Calculations on the singly charged C$_{4}$H$_{5}$O$_{6}$ anion in the aqueous phase (singlet, protonated at alcohol O ×2 and carboxyl O; ligand, in any protonation state: L-tartrate) with B3LYP-D4/C-PCM with no outer waters yield a O-H bond length of the most positive H of 0.977 Å and a zero-point energy of 265.9 kJ/mol.
With B3LYP-D4/C-PCM with no outer waters, we obtain for [Au(NH$_{3}$)$_{3}$(OH)]2+ in water (singlet, square-planar structure) a O-H bond length of the most positive H of 0.973 Å, a zero-point energy of 346.2 kJ/mol and a coordination number of Au of 4.
Calculations on [RuO$_{2}$(H$_{2}$O)$_{4}$]2+ in water (octahedral, S = 1) with B3LYP-D4/C-PCM with no outer waters yield a O-H bond length of the most positive H of 0.977 Å, a zero-point energy of 287.5 kJ/mol and a coordination number of Ru of 6.
Calculations on [Sb(OH)(H$_{2}$O)$_{4}$]2+ in water (distorted square pyramid, spin multiplicity 1) with B3LYP-D4/C-PCM with no outer waters yield a O-H bond length of the most positive H of 0.974 Å, a zero-point energy of 291.0 kJ/mol and a coordination number of Sb of 5.